First-principles data

Formula	Symmetry	Theory	Remark	Energy relative to the P4mm phase [meV per atom]
barium titanate	Amm2, #38	DFT (PBEsol)	doubtful: it includes the strain energy of another functional's geometry	-0.88